DFT results

| crystal | symmetry | functional | result |
|---|---|---|---|
| Ba2LuH3O2 | Cccm | r2SCAN | E<sub>hull</sub> (compound itself excluded from the hull) 25 meV per atom |
| trigonal Mg<sub>10</sub>Y<sub>2</sub>CaSr<sub>3</sub>Li<sub>2</sub>N<sub>12</sub> | P3m1, No. 156 | r2SCAN | optical dielectric constant calculated with r2SCAN 5.55 |
| Ti2NbN3 | P4/nmm | r2SCAN | formation energy per atom -1.67 eV per atom |
| triclinic AuSr<sub>16</sub>Tl<sub>15</sub>Br<sub>32</sub>Cl<sub>16</sub> | P1, No. 1 | r2SCAN+rVV10 | V/N 33.2 Å^3/atom |